Computed values

Q: What does r2SCAN+rVV10 give for the band of the rock of CH3 bonded to Al (5 modes per cell) at the reacting site after the step O-SiMe3* + Al2Me6 → O-Al2Me5* + SiMe4 (earlier: SiMe3(NMe2) binds at O-H and loses NMe2 as HNMe2) on (101)-oriented alpha-cristobalite SiO2 with 4.9 Q3 Si-OH surface sites per nm² (1.6 nm² supercell) (remark: the product may have lower forms; less sure, as it couples to atoms that were held)?
A: The relative contribution of the named vibration to the band is 71 %.

Task: estimate the r2SCAN+rVV10 result for the band of the antisymmetric Al-N stretch of NH bonded to three Al (one mode per cell) at the reacting site after the step N-H* + HfCl4 → N-HfCl3* + HCl on AlN(10-10), with one NH2 on each top Al and one H on each top N (0.9 nm² cell) (remark: noisy force constants; the product may have lower forms; less sure, as it couples to atoms that were held).
Answer: relative contribution of the named vibration to the band 75 %

Task: estimate the r2SCAN+rVV10 result for the band of the rock of CH3 bonded to Al (the higher in wavenumber of 2 such; one mode per cell) at the reacting site after the step AlMe2* → AlMe* + Me* (earlier: AlMe3 monomer dissociates at its bond to Me) on bare amorphous InGaZnO4 (1.2 nm² supercell) (remark: one small patch, and a learned potential made the glass; the product may have lower forms).
Answer: relative contribution of the named vibration to the band 65 %

Task: estimate the r2SCAN+rVV10 result for the band of the antisymmetric deformation of CH3 bonded to Si (mixed with the umbrella of CH3 bonded to N; the higher in wavenumber of 2 such; 3 modes per cell) at the reacting site after the step SiMe3* → SiMe2* + Me* (earlier: SiMe3(NMe2) dissociates at its bond to NMe2) on clean Ru(0001) surface (1.0 nm² supercell) (remark: the product may have lower forms).
Answer: relative contribution of the named vibration to the band 76 %

Task: estimate the r2SCAN+rVV10 result for the band of the La-O stretch of O bonded to Hf and three La (mixed with the La-O stretch of OH bonded to three La; the lower in wavenumber of 2 such; one mode per cell) at the reacting site after the step O-H* + O-HfCl3* → (O)2HfCl2* + HCl (earlier: HfCl4 binds at O-H and loses Cl as HCl) on hydroxyl-terminated hexagonal La2O3(0001) with a surface OH density of 10.0 nm⁻² (1.2 nm² supercell) (remark: one of several forms of this termination; the product may have lower forms; less sure, as it couples to atoms that were held).
Answer: relative contribution of the named vibration to the band 44 %

Task: estimate the r2SCAN+rVV10 result for the band of the bend of OH bonded to Ga and Hf (mixed with the rock of CH3 bonded to C; the higher in wavenumber of 2 such; one mode per cell) at the reacting site after the step O-H* + GaEt3 → O-GaEt2* + C2H6 on hydroxylated (-111)-oriented monoclinic HfO2 surface with 2.3 × 10¹⁴ terminal and 2.3 × 10¹⁴ bridging OH per cm² (1.3 nm² supercell) (remark: the product may have lower forms).
Answer: relative contribution of the named vibration to the band 37 %

Q: What does r2SCAN+rVV10 give for the band of the bend of NH bonded to Mo and Si (mixed with the Mo-N stretch of N bonded to C and Mo; one mode per cell) at the reacting site after the step N-H* + Mo(NtBu)2(NMe2)2 → N-Mo(NtBu)2(NMe2)* + HNMe2 on (0001) surface of β-Si3N4 bearing 6.0 NH2 and 6.0 NH per square nanometer (1.5 nm² supercell) (remark: the product may have lower forms)?
A: The relative contribution of the named vibration to the band is 59 %.

Task: estimate the r2SCAN+rVV10 result for the band of the bend of NH bonded to C and two Co (mixed with the bend of CH bonded to two C; C-C stretch of CH bonded to two C; the 2nd highest in wavenumber of 3 such; one mode per cell) at the reacting site after the step aniline → NHPh* + H* (aniline dissociates at a bond to H) on bare Co(0001) (0.8 nm² cell) (remark: the product may have lower forms).
Answer: relative contribution of the named vibration to the band 23 %

Q: What does r2SCAN+rVV10 give for the band of the rock of SiH3 bonded to Si (mixed with the motion of the slab's own bonds; Si-Cl stretch of Cl bonded to Si; 2 modes per cell) at the reacting site after the step SiH3Cl(g) → SiH3* + Cl* (at the two atoms of one dimer (bare Si and bare Si)) on Si(001)-2×1 with all other surface sites capped by H (2.4 nm² supercell) (remark: the product may have lower forms)?
A: The relative contribution of the named vibration to the band is 59 %.

Q: What does r2SCAN+rVV10 give for the band of the rock of CH2 bonded to C and Rh (one mode per cell) at the reacting site after the step ZnEt2 → ZnEt* + Et* on bare Rh(111) (1.0 nm² cell) (remark: the product may have lower forms)?
A: The relative contribution of the named vibration to the band is 62 %.

Task: estimate the r2SCAN+rVV10 result for the band of the rock of CH3 bonded to C (mixed with the rock of CH3 bonded to N; C-C stretch of CH3 bonded to C; the highest in wavenumber of 3 such; 2 modes per cell) at the reacting site after the step Ge-H* + Hf(NEtMe)4 → Ge-Hf(NEtMe)3* + HNEtMe on H-terminated Ge(100)-(2×1) (one H per dimer atom) (1.3 nm² supercell) (remark: the product may have lower forms).
Answer: relative contribution of the named vibration to the band 43 %

Q: What does r2SCAN+rVV10 give for the band of the antisymmetric Mo-F stretch of F bonded to Mo (mixed with the bend of OH bonded to two Al; 2 modes per cell) at the reacting site before the step O-H* + O-MoF5* → (O)2MoF4* + HF (earlier: MoF6 binds at O-H and loses F as HF) on (0001)-oriented α-Al2O3 with a hydroxylated surface (15.3 bridging OH sites/nm²) (1.4 nm² supercell) (remark: less sure, as it couples to atoms that were held)?
A: The relative contribution of the named vibration to the band is 68 %.